First-principles data

Calculations on Sc2Pd4InSn (space group R-3m) with DFT-r2SCAN yield a modulus of rigidity (G) of 41.6 GPa, a tensile modulus of 113 GPa, a Poisson's ratio ν of 0.36, a theoretical density of 8.92 g/cm³, a K of 135 GPa and a Ranganathan–Ostoja-Starzewski anisotropy index of 1.8.
Calculations on TbRh2Si2 (space group I4/mmm, #139) with DFT-r2SCAN yield an average Bader charge of Tb of 1.66 e, an average Bader charge of Rh of -1.05 e and an average Bader charge of Si of 0.22 e.
Calculations on Mn4GaAl5 (space group C2/m) with DFT-r2SCAN yield an average Bader volume of Mn of 15.6 Å3, an average Bader volume of Ga of 17.1 Å3 and an average Bader volume of Al of 14.3 Å3.
With DFT-r2SCAN, we obtain for SrPt3Si (space group C2/m, #12) a CIELAB lightness L* of 78, an a* of 0.00, a b* coordinate in CIELAB colour space of 5 and a chroma C* of 5.
Calculations on Rb2PuI4Br2 (space group C2/m) with r2SCAN+rVV10 yield an electron DOS mass mde of 13 m_0, an effective density of states at the conduction band edge at 300 K of 1.2e+21 cm⁻³, an energy separation to the next conduction band of the same spin of 0.19 eV, an effective mass of a hole (m*h) of 1.2 m_0, a hole density-of-states effective mass of 2.0 m_0 and a 300 K effective density of valence-band states NV of 6.9e+19 cm⁻³.
Calculations on Na2Tl3InBr6 (space group C2/m, #12) with r2SCAN+rVV10 yield an electron effective mass m* of 0.40 m_0.
With r2SCAN+U, we obtain for NaPuW2O8 (space group I-4) an enthalpy of formation of -2.6 eV atom⁻¹.
Calculations on K2Cu(CO3)(PO4) (space group P-1, #2) with DFT-r2SCAN yield an EFG tensor eigenvalue Vzz for P of -4.42 ×10²¹ V/m² and an EFG asymmetry (P) of 0.71.
Calculations on Ni2ScSbO6 (space group R3, #146) with r2SCAN+U yield a hole effective mass in the ab plane of 7.4 m_0 and a hole effective mass along [001] of 4.5 m_0.
Calculations on LaMgPd2In4 (space group Amm2, #38) with DFT-r2SCAN yield a compression modulus of 78 GPa.
Calculations on SrLaTe2 (space group P-3m1, #164) with r2SCAN+rVV10 yield a band center ε_5p − EF of occupied Te states of -3.66 eV.
Calculations on AgAu5Zn (space group P4/mmm, #123) with DFT-r2SCAN yield an ωp of 7.20 eV, a root-mean-square Fermi velocity of 11.1 ×10⁵ m/s, an interconnect figure of merit ρλ of 11.4 ×10⁻¹⁶ Ω m², a smallest principal plasma frequency of 6.94 eV, a plasma frequency along the direction where it is highest of 7.32 eV and a figure of merit ρλ along the optimal transport axis of 11.0 ×10⁻¹⁶ Ω m².
Calculations on C10H10N4O (space group Cc, #9) with r2SCAN+SOC yield a spin splitting ΔEVB of 0.00 meV and a spin splitting ΔCB of 0.00 meV.
Calculations on Sr2YbReO6 (space group Fm-3m, #225) with DFT-r2SCAN yield a bare Drude plasma energy of 1.60 eV, a ħω of the lowest plasmon of 1.34 eV, an energy width of the transparent range above the plasmon of 0.00 eV, a solar absorptance αs (opaque) of 78 %, a daylight transmission at 10 nm thickness of 89 % and a mean imaginary dielectric constant ε₂ due to interband transitions at wavelengths of 800 to 2500 nm of 4.3.
Calculations on La7Nb3W4O30 (space group P-1) with DFT-HSE06 yield a theoretical band-gap energy of 4.8 eV.
Calculations on BaPdZn (space group P-6m2, #187) with DFT-r2SCAN yield a reflection dip wavelength λ_dip of 430 nm and a reflectance at the dip of 40 %.
Calculations on LiPaSnSe4 (space group Imma, #74) with r2SCAN+rVV10 yield an EFG tensor eigenvalue Vzz for Li of 0.036 ×10²¹ V/m², an EFG asymmetry (Li) of 0.09, an absolute value of eQV_zz/h at the lithium nucleus of 0.034 MHz, a highest pure quadrupole resonance frequency of lithium of 0.017 MHz, an EFG tensor eigenvalue Vzz for Sn of 2.94 ×10²¹ V/m² and an EFG asymmetry (Sn) of 0.16.
With DFT-r2SCAN, we obtain for Ti8PdAg3 (space group P4/mmm, #123) an average Bader volume of Ti of 13.7 Å3, an average Bader volume of Pd of 20.8 Å3 and an average Bader volume of Ag of 21.9 Å3.
With r2SCAN+rVV10, we obtain for La4SbAs2Te (space group P2/m, #10) a modulus of rigidity (G) of 38.1 GPa, a tensile modulus of 95.9 GPa, a Poisson's ratio ν of 0.26, a theoretical density of 6.25 g/cm³, a K of 65.7 GPa and a Ranganathan–Ostoja-Starzewski anisotropy index of 1.4.
With r2SCAN+rVV10 shifted to the HSE06 gap, we obtain for Cs2SnO12H6 (space group P-3) a refractive index n (λ → ∞) of 1.66, an electronic contribution to the dielectric constant of 2.74, a 589 nm refractive index of 1.67, a long-wavelength birefringence of 0.014, a Δn(589 nm) of 0.013 and an Abbe number (νd) of 53.
Calculations on AgCuSbTe3 (space group P21/m) with r2SCAN+rVV10 yield an EFG tensor eigenvalue Vzz for Ag of -4.41 ×10²¹ V/m², an EFG asymmetry (Ag) of 0.13, an EFG tensor eigenvalue Vzz for Cu of 4.59 ×10²¹ V/m², an EFG asymmetry (Cu) of 0.35, an absolute value of eQV_zz/h at the copper nucleus of 24.4 MHz and a highest pure quadrupole resonance frequency of copper of 12.5 MHz.
Calculations on Ac2GeBr2 (space group R-3m, #166) with r2SCAN+rVV10 shifted to the HSE06 gap yield a no(589 nm) of 2.41 and a refractive index at 589 nm for light polarized along c of 3.31.
With DFT-r2SCAN, we obtain for LaY3Cu4 (space group P4/mmm, #123) an average Bader charge of La of 1.16 e, an average Bader charge of Y of 1.50 e and an average Bader charge of Cu of -1.42 e.
With DFT-r2SCAN, we obtain for La4PdGa12 (space group Im-3m) a shortest Pd–Ga bond length of 2.67 Å, a distance between nearest gallium atoms of 2.85 Å and a shortest La–Ga bond length of 3.15 Å.